DFT results

HISS run on interstitial F near the Si₄O₅N₂/Si(001) interface, host a-Si₄O₅N₂, depth from interface 2: 0.6 Å, bonded neighbors: 1 Si at q = +1, 1 Si at q = -1 (remark: one site in one model; includes a wider rearrangement of the stack; its rebonding leaves an atom further out short of a bond; the defect moves or rebonds away from this site; the same calculation in HSE06 missed its lab check) finished: effective correlation energy U_eff at charge state 0 = 0.61 eV
r²SCAN-D4//ωB97X-D3(BJ) run on gas-phase ligand exchange NbH3Cp2 + SiH2Cl2 → NbH2Cp2Cl + SiH3Cl (remark: not checked against measurements; part of the path wasn't followed, so the barrier may be higher) finished: enthalpy of activation at 298 K (singlet pathway, from separated reactants) = 90.8 kJ mol⁻¹
HSE06 hybrid DFT run on Fe_Ga near the a-Al₂O₃/a-InGa₃Zn₂O₈ interface, a-InGa₃Zn₂O₈ side, 0.4 Å from interface 1, site with 4 O nearest neighbors (remark: one site in one model; includes a wider rearrangement of the stack; not converged with the cell's size; an unsure charge correction) finished: vertical charge transition level above the VBM of amorphous InGa₃Zn₂O₈ (charge +2 → +1) = 2.46 eV, reorganization energy in the final charge state, q = +2 → +1 = 1.40 eV, vertical charge transition level above the VBM of amorphous InGa₃Zn₂O₈ (charge +1 → +2) = 0.14 eV, reorganization energy in the final charge state, q = +1 → +2 = 0.92 eV, ΔQ = (Σ mi ΔR_i²)^½ between charge states +2 and +1 = 2.6 amu^½ Å
r2SCAN meta-GGA run on S diffusion along the Ir(111)/O-terminated α-quartz SiO₂(0001) coincidence interface, commensurate 13:4 interface supercell, rotated 13.9°, SiO₂ strained -0.4%/-0.4% (remark: this method missed its lab check; an idealized interface) finished: E_segr vs the solute in its ground-state site in bulk Ir (<0 = bound) = -3.03 eV
r²SCAN on HSE06 geometries run on ZrSiO4 in I41/amd, F on O's site next to P on Si's site, charge -1, spin 1/2, about C1 symmetry, nucleus: F with 2 Zr at 2.10 to 2.18 Å, 3 O at 2.32 to 2.40 Å and 1 P at 2.40 Å, part of the defect, 2.18 Å from the atom with the most spin (remark: this charge is never the stable one; in a test radical the isotropic part was over 25% off the all-electron value) finished: ¹⁹F isotropic hyperfine interaction A_iso = 31.9 MHz, anisotropic ¹⁹F hyperfine constant b (A∥ = a + 2b) = 36.1 MHz
r²SCAN+rVV10 run on OH-terminated α-cristobalite SiO₂(101), 4.9 single SiOH/nm², reaction O-H* + O-WF5* → (O)2WF4* + HF (later ligand exchange; following O-H* + WF6 → O-WF5* + HF; the grafted W is bonded to one O of the surface), surface supercell of 1.63 nm² finished: length of the newly formed W-O bond in the product = 1.87 Å
LAK on r²SCAN geometries run on amorphous-phase InGaZnO₄, In atom (neighbours O at 2.09, 2.14, 2.22, 2.22, 2.37 and 2.42 Å; nearest metal Ga at 3.03 Å; 4.07 Å from the defect) at an O vacancy with one H 2.9 Å away (charge 0; as H on metal; the missing O was bonded to 3 In and 1 Ga; the metals nearest to the vacant site are In at 1.8 Å, In at 2.2 Å, Ga at 2.2 Å, In at 3.4 Å and In at 3.6 Å) (remark: a learned potential made the glass; it may ionize in a larger cell; this form is never the stable one in HSE06) finished: spin-up minus spin-down s-electron count in the atomic PAW sphere = 0.002 electrons, p component of the local spin magnetization in the PAW sphere = 0.001 electrons, d-orbital spin population in the atom's PAW sphere = 0.000 electrons
RPBE//rev-vdW-DF2 run on RuO(EtCp) adsorbed on Ru(10-15) precovered with 11.8 O per nm², 1.35 nm² cell (remark: the same calculation in rev-vdW-DF2 missed its lab check on clean surfaces; the layer rearranges into a higher form than its reference, and a lower one may exist; an adsorbate's ring lies on the surface, and has nearly left its metal; the search may have missed a lower arrangement of the layer; it binds differently on the clean surface) finished: coverage-induced change in adsorption energy from the clean surface (positive if weaker) = 2.46 eV